crystal; space group; method; result
ordered Mg0.4Cd0.6Se; I-4m2, #119; r2SCAN+rVV10; "mean phonon frequency (Mg) 249 cm-1; mean phonon frequency (Cd) 100 cm-1; mean phonon frequency (Se) 143 cm-1"
PdTa2Se2S4; C2/m, #12; r2SCAN+rVV10; "mean phonon frequency (Pd) 146 cm-1; mean phonon frequency (Ta) 142 cm-1; mean phonon frequency (Se) 168 cm-1; mean phonon frequency (S) 286 cm-1"
ErB2C2; P4/mbm, #127; DFT (r2SCAN); "mean phonon frequency (Er) 117 cm-1; mean phonon frequency (B) 717 cm-1; mean phonon frequency (C) 695 cm-1"
2H-silver gallate; -; DFT (r2SCAN); "mean phonon frequency (Ag) 126 cm-1; mean phonon frequency (Ga) 234 cm-1; mean phonon frequency (O) 470 cm-1"